Simulation summary

Crystal & Symmetry & Case & Functional & Remark & Result \\
\hline
dehydrated a-SiO$_2$ surface carrying free OH groups (1.4 per nm²) alongside strained, exposed Si atoms & - & Zr atom (bonded to 4 Cl, and to O of the surface) of intact adsorbed ZrCl4, at a coverage of 0.69/nm² & r2SCAN+rVV10 & one small patch, and a learned potential made the glass; the surface is metastable, as it has a lower form; at best metastable, as a reacted form is lower & shortest Zr–Cl bond length 2.34 Å; Zr-Cl bond length (max) 2.39 Å; Zr–O(surf) bond length 2.35 Å; z coordinate relative to the highest non-hydrogen atom of the slab without adsorbate 0.6 Å \\
rutile germanium(IV) oxide & #136 & fluorine at an interstitial site, Δμ$_i$ = 0 for all elements, relative to the elemental phases & DFT-HSE06 & a lower state may be missing; not checked against measurements & midgap formation energy 2.75 eV; favoured charge state with the Fermi energy at the middle of the band gap 1 e; charge-state +1 formation energy (E$_F$ at the VB maximum) 0.85 eV; charge-state -1 formation energy (E$_F$ at the VB maximum) 5.92 eV \\
midpoint geometry between the AbA-BcB and AbA-CaC stacking orders of R-type bilayer MoSe$_2$ & - & under 0.5 GPa of vertical compressive stress, atomic planes lettered upward, capitals mark anions & HSE06-D3(BJ) on r2SCAN+rVV10 geometries & not checked against measurements; sensitive to the layer spacing, which this method didn't relax & enthalpy relative to AbA BcB stacking 31.59 meV per unit cell \\
MoSi2-type Zr$_2$Cu & - & r2SCAN lattice parameters and atomic positions & LAK + Boltzmann transport with a constant mean free path & not checked against measurements; the lattice has imaginary phonons at 295 K in one or more functionals & orbital MR (B ⊥ I, Bλ = 100 T nm, three-axis average) 2.3 %; orbital MR (B ⊥ I, Bλ = 1000 T nm, three-axis average) 53 %; orbital Δρ/ρ (B ∥ I, three-axis average, Bℓ = 100 T nm) 1.1 %; orbital Δρ/ρ (B ∥ I, three-axis average, Bℓ = 1000 T nm) 16 % \\
bare Cu(111) & - & reaction Ru(EtCp)2 → C14H17Ru* + H* (by C-H scission; Ru(EtCp)2 = bis(ethylcyclopentadienyl)ruthenium) at a full inhibitor layer of 2,2,6,6-tetramethyl-3,5-heptanedione (enol) (bound by Hthd → C11H19O2* + ½ H2; 1.3 per nm²), 1.48 nm² cell, gas at 10 Pa & transition-state theory on optB88-vdW//r2SCAN+rVV10 & not checked against measurements; assumes that the H is carried off; the inhibitors move aside, over an unknown barrier; with estimated vibrations & log10 of the site-normalised net rate (s⁻¹) at 150 °C, parallel reactions not considered -7.5; log10 of the site-normalised net rate (s⁻¹) at 250 °C, parallel reactions not considered -6.2; log10 of the site-normalised net rate (s⁻¹) at 350 °C, parallel reactions not considered -5.2 \\
isolated Cu atom dissolved in a-SiOₓ of composition x = 1.5 & - & defect charge 0, energetically preferred site of each cell, arithmetic mean over cells & r2SCAN+rVV10 on r2SCAN geometries & not checked against measurements; the glass is a bond-switching model; the glass settled further in some cells & solution energy relative to bulk Cu 2.36 eV; solution energy relative to a free copper atom -1.78 eV \\
t-ZrO$_2$:La (P42/nmc) with 18.8% La on the cation sublattice and 4.69% charge-compensating V_O on the O sublattice & - & relaxed lattice parameters and positions (zero stress), one Zr$_{26}$La$_6$O$_{61}$ SQS, no configurational averaging & DFT-HSE06 & not checked against measurements; the tetragonal cell is distorted, and is tetragonal only on average; nearer to cubic than to tetragonal & calculated bandgap energy (counting any defect levels) 5.26 eV \\
HfZrO4 & Pc & vacancy of O next to a vacancy of Zr, polar orthorhombic phase, Hf and Zr in alternate (001) planes, charge -1, spin 1/2, on the O site with 1 Hf and 2 Zr at a mean 2.11 Å, about C1 symmetry, nucleus: O with 2 Hf at 2.10 to 2.11 Å and 1 Zr at 2.11 Å, 2.7 Å from the atom with the most spin & DFT-HSE06 & this charge is never the stable one & ¹⁷O HFC principal value A$_{ii}$ (lowest in magnitude) -1.88 MHz; principal component of A(¹⁷O) with the second-largest magnitude -2.14 MHz; largest-magnitude principal value of the ¹⁷O hyperfine tensor -13.5 MHz; core contribution to the ¹⁷O Fermi contact term 3.02 MHz \\
P6_3mc ZnO with a substitutional Mo_Zn concentration of 8.8×10²⁰ cm⁻³ (2.08% of Zn sites) & - & neutral dopants on a regular lattice, r2SCAN cell of the dopant-free crystal, SOC off & DFT-r2SCAN & not checked against measurements & mean energy of the lowest minority-spin Mo d level in the conduction band (above the valence band edge) 3.17 eV; bottom of the lowest minority-spin Mo d level in the conduction band (above the valence band edge) 3.14 eV; top of the lowest minority-spin Mo d level in the conduction band (above the valence band edge) 3.20 eV; filling of the lowest minority-spin Mo d level in the conduction band 0.0 %; share on Mo of the lowest minority-spin Mo d level in the conduction band 67 % \\
periodic stack of TiO$_2$ and HfO$_2$ (001) layers sharing one rutile lattice & - & period of 3 + 3 cation planes, relaxed to zero stress, space group Pm, axes a ≤ b referred to the ideal rutile cell & PBEsol on r2SCAN+rVV10 geometries & not checked against measurements; functionals give different space groups & average Born effective charge of Ti along the a axis 6.04 e; mean Born effective charge Z*$_{bb}$ of Ti 5.88 e; ⟨Z*$_{cc}$⟩ of Ti 6.18 e; average Born effective charge of Hf along the a axis 5.39 e; mean Born effective charge Z*$_{bb}$ of Hf 5.41 e; ⟨Z*$_{cc}$⟩ of Hf 7.34 e \\
gas-phase reaction MoOF4 + Si(NH2)(OSiH3)3 → MoO(NHSi(OSiH3)3)F3 + HF & - & second reactant: a molecular model of an amino group on oxide; surface modeled: silicon oxynitride & transition-state theory with Eckart tunneling on PW6B95-D3(BJ)//ωB97X-D3(BJ) & not checked against measurements & log10 of the high-pressure-limit rate constant (cm³ molecule⁻¹ s⁻¹) at 100 °C -18.8; log10 of the high-pressure-limit rate constant (cm³ molecule⁻¹ s⁻¹) at 200 °C -18.2; log10 of the high-pressure-limit rate constant (cm³ molecule⁻¹ s⁻¹) at 300 °C -17.8; log10 of the high-pressure-limit rate constant (cm³ molecule⁻¹ s⁻¹) at 400 °C -17.5 \\
electron-induced loss of a singly charged fluorine cation from gas-phase WFCl$_5$ leaving neutral WCl$_5$ and 2 free electrons & - & - & B2GP-PLYP-D3(BJ)//ωB97X-D3(BJ) & not checked against measurements & thermochemical threshold at 0 K 21.24 eV \\